Calculated properties

* tetragonal WMo2Cr(110) (space group #123), 6.5 Å slab: HSE06 work function φ 4.78 eV
* trigonal ordered Hf0.25Zr0.75Sb0.5P0.5(11-20) (space group #156), 3.8 Å slab: PBEsol work function φ 4.62 eV
* hexagonal NiSn3(0001) (space group #176), 5.9 Å slab: r2SCAN work function φ 4.47 eV
* rhombohedral MgLaSc2Pd4(11-20) (space group #166), 11.4 Å slab: HSE06 work function φ 3.54 eV
* monoclinic ordered Zr0.5Ti0.5Sb(001) (space group #4), 11.0 Å slab: LDA work function φ 4.12 eV
* rhombohedral IrRh4(10-11) (space group #166), 6.9 Å slab: r2SCAN work function φ 4.85 eV
* tetragonal CsCuF3(101) (space group #127), 11.7 Å slab: SOGGA (remark: doubtful) work function φ 5.41 eV
* Y3PtZn3Si2, (10-10) film, about 12 Å thick (on the ordered crystal's own axes): AM05 work function φ 2.56 eV
* monoclinic ZrPd6Au2(100) (space group #12), 8.4 Å slab: PBEsol work function φ 4.90 eV
* Ta4PtNi, (101) film, about 8 Å thick: LDA work function φ 4.14 eV
* Si2Se, Bi dopant on a Se site in a sheet, sublattice concentration 1/16: LDA (remark: doubtful) work function φ 4.86 eV
* tetragonal BaCu2Sb2(100) (space group #129), 6.9 Å slab: r2SCAN work function φ 3.89 eV
* trigonal Mn2Ga2Se5 (space group #164), two-dimensional structure, 1 layer thick: r²SCAN+rVV10 (remark: not the ground state) work function φ 4.06 eV
* trigonal Mg2Pd4In3(11-20) (space group #164), 6.8 Å slab: PBEsol work function φ 4.29 eV
* monoclinic InAuAs2(010) (space group #12), 5.5 Å slab: HSE06 work function φ 3.81 eV
* HfTiCu3 (space group P4/nmm), (100) surface, 6.3 Å film: PBEsol work function φ 3.90 eV
* trigonal Rh2Co3Ni(11-20) (space group #156), 5.1 Å slab: r2SCAN work function φ 4.49 eV
* LaY4Al2, (11-20) film, about 8 Å thick (on the ordered crystal's own axes), with Ga for the outermost Al: LDA work function φ 3.51 eV
* orthorhombic Zr2ZnIn(110) (space group #47), 9.9 Å slab: vdW-DF2 work function φ 4.41 eV
* TaWCN (space group P-6m2), (11-20) surface, 7.3 Å film: optB88-vdW work function φ 4.83 eV
* TiPt2, (010) surface slab, film thickness ~8 Å: WC work function φ 4.22 eV
* monoclinic Ni2GaP(010) (space group #14), 8.4 Å slab: r2SCAN work function φ 4.81 eV
* LaNiCuSi2 (space group I-4m2), (100) surface, 4.1 Å film: HISS work function φ 3.59 eV
* AgCu4 (space group I4/mmm), (110) surface, 7.5 Å film: PBEsol work function φ 4.60 eV